{"compound": "trigonal Hf7Ta5N18", "space_group": "P3", "method": "DFT-r2SCAN", "volume per atom [Å3/atom]": 12.1}
{"compound": "tetragonal NdCoSi", "space_group": "P4/nmm", "method": "r2SCAN+rVV10", "volume per atom [Å3/atom]": 18.8}
{"compound": "orthorhombic Ra3MgAu5", "space_group": "Pmmn", "method": "DFT-r2SCAN", "volume per atom [Å3/atom]": 30.6}
{"compound": "orthorhombic Co2Ni2N", "space_group": "Pmma", "method": "DFT-r2SCAN", "volume per atom [Å3/atom]": 10.0}
{"compound": "tetragonal La2MgO4", "space_group": "P4/nmm", "method": "DFT-HSE06", "volume per atom [Å3/atom]": 14.2}
{"compound": "Hf2Sn2C", "space_group": "P-3m1", "method": "DFT-r2SCAN", "volume per atom [Å3/atom]": 20.6}
{"compound": "Ba3ZnTa2O9", "space_group": "P-3m1", "method": "HSEsol", "volume per atom [Å3/atom]": 13.3}
{"compound": "rhombohedral Sb7O6F3", "space_group": "R3m", "method": "r2SCAN+rVV10", "volume per atom [Å3/atom]": 20.5}